Crystal & Space group & Functional & Result \\
\hline
KLiCdSe2 & P3m1 & r2SCAN with spin–orbit coupling & SOC-induced valence-band spin splitting 0.00 meV; magnitude of the conduction-band spin splitting 0.00 meV \\
C8H11BO4 & P-1 & r2SCAN with spin–orbit coupling & SOC-induced valence-band spin splitting 0.00 meV; spin-splitting parameter α of the valence band 0.00 eV Å; magnitude of the conduction-band spin splitting 0.00 meV; spin-splitting parameter α of the conduction band 0.00 eV Å \\